Simulation summary

the reaction CHNH2* → CHNH* + H* on Ru(0001); RPBE//rev-vdW-DF2; activation barrier relative to the adsorbed reactant 1.11 eV
dissociation of adsorbed cyclo[CH$_2$CHCHCHCHCH] into adsorbed C$_6$H$_6$ and H on the Mo(321) surface; rev-vdW-DF2 (remark: this method missed its lab check); activation barrier relative to the adsorbed reactant 0.21 eV